Calculated properties

r2SCAN gives phosphorus on the arsenic sublattice at the Ga-core 90° Shockley partial dislocation in GaAs (gallium arsenide) [F$\bar{4}$3m] (Burgers vector 1/6⟨112⟩, line along ⟨110⟩, glide plane (111), core structure: glide set, with the double-period reconstruction, one defect per 16.0 Å of line) (remark: this method missed its lab check in Si) a binding energy to the dislocation in charge state 0 (positive = attractive) of 0.10 eV.